Calculations on In3N2Sb [I-4m2] with PBEsol yield a B_0 of 83 GPa.
Calculations on Mg4Zn3O7 [Imm2, orthorhombic] (ε_biax = +3% in the (010) plane) with rigid-ion Morse (force field) yield a strain energy per atom of 15.20 meV/atom and a mean biaxial stress (tension positive) of 8.025 GPa.